Computed values

## wurtzite AlN (P63mc), B on Al's site next to Mg on Al's site, charge +1, spin 1, about Cs symmetry, nucleus: B with 3 N at 1.48 to 1.53 Å, part of the defect, 2.76 Å from the atom with the most spin
HSE06 hybrid DFT results
remark: in a test radical the isotropic part was over 25% off the all-electron value
isotropic ¹¹B hyperfine coupling constant: 0.11 MHz
dipolar hyperfine coupling T of ¹¹B (A∥ = a_iso + 2T): 0.29 MHz

## cluster of 3 ruthenium atoms on hydroxylated monoclinic HfO2(-111) with 2.3 terminal OH per nm² and 2.3 bridging OH per nm², lowest-energy non-flat-lying structure
r2SCAN+rVV10 results
closest Ru···Ru contact within the cluster: 2.22 Å
shortest adsorbate–O(surface) distance: 2.14 Å
total Bader charge of the cluster: 0.18 e
net Hirshfeld spin moment of the cluster: 5.8 μB
energy to detach the cluster from the support with its shape held frozen (positive if bound): 3.70 eV

## Ge(100)-(2×1) with one OH and one H coadsorbed on each dimer in a non-alternating arrangement along the row, O atom (in HO4Ru; bonded to Ru, and to 2 Ge of the surface) of reacted RuO4 (turned into HO4Ru (with H from the slab, on Ge)), coverage 0.78 × 10¹⁴ cm⁻²
HSE06 ΔSCF on r2SCAN+rVV10 geometries results
remark: its lab check passed, but had no case like this; other products may be lower
O 1s core-level binding energy (CLBE, from the surface's pre-adsorption vacuum level, aligned to one measured peak): 535.49 eV

## Si(100)-(2×1) with two F atoms per dimer, one at each end, surface F atom (bonded to Al of the adsorbate; 1.0 Å below the adsorbate-free surface's top heavy atom) beside reacted AlEt3 (split into C4H10AlF (with F from the slab, on F) and C2H5 (on Si)), coverage 0.85 × 10¹⁴ cm⁻²
HSE06 ΔSCF on r2SCAN+rVV10 geometries results
remark: its lab check passed, but had no case like this; other products may be lower
F 1s core-level binding energy (CLBE, from the surface's pre-adsorption vacuum level, aligned to one measured peak): 690.63 eV

## amorphous indium-gallium oxide (2:1 In:Ga), O atom (of a hydroxyl; neighbours In at 2.15 Å (which has 5 O), In at 2.18 Å (7 O), In at 2.32 Å (5 O); H at 1.006 Å; 1.01 Å from the defect) at interstitial H (charge -1; as a hydroxyl; nearest metals Ga at 2.4 Å, In at 2.5 Å, In at 2.7 Å, In at 2.7 Å and In at 2.8 Å)
r2SCAN meta-GGA results
remark: such values missed their lab check; a learned potential made the glass; metals trap two of the electrons, and in HSE06 such forms are almost never as stable as charge +1
nuclear quadrupole coupling constant C_Q of ¹⁷O: -3.37 MHz
asymmetry parameter of the nuclear quadrupole interaction: 0.68

## α-cristobalite SiO2(101) with 4.9 single silanols per nm², band of the Si-O stretch of O bonded to Si and Zn (mixed with the Zn-O stretch of O bonded to Si and Zn; one mode per cell) at the reacting site before the step Zn-O-H* + Hf(NMe2)4 → Zn-O-Hf(NMe2)3* + HNMe2 (earlier: ZnMe2 binds at O-H and loses Me as CH4, then H2O replaces the grafted group's Me with OH, releasing CH4), 1.6 nm² cell
r2SCAN+rVV10 results
remark: not checked against measurements
integrated IR absorption intensity per cell, polarised along the surface normal: 160 km/mol

## dissociation of SiH3N(CH3)2* into SiH2N(CH3)2* and H* on the Si-terminated C54 TiSi2(111) surface precovered with 8.8 Br atoms/nm², simulation cell of 1.36 nm² in the surface plane
harmonic transition-state theory on RPBE//rev-vdW-DF2 results
remark: the surface itself rearranges; an adsorbed state may be short-lived; it may split as it lands; the layer has a lower arrangement that the search missed; the search may have missed a lower arrangement of the layer; may include a further rebuilding of the surface; the layer is metastable; may be too fast, as any rise to the separated fragments isn't counted; the reactant is unbound in this method, so this means little
log10 k_fwd (s⁻¹) at 200 °C: -7.1
log10 k_fwd (s⁻¹) at 300 °C: -3.8
log10 k_fwd (s⁻¹) at 400 °C: -1.5

## α-Al2O3 (R-3c), Na on Al's site, charge 0, spin 1, about C1 symmetry, nucleus: Na with 6 O at 2.04 to 2.24 Å, part of the defect, 2.1 Å from the atom with the most spin
HSE06 hybrid DFT results
remark: the isotropic part lacks core polarization
²³Na isotropic hyperfine coupling constant: 7.52 MHz
anisotropic HFCC b for Na-23 (A_parallel = a + 2b): -3.48 MHz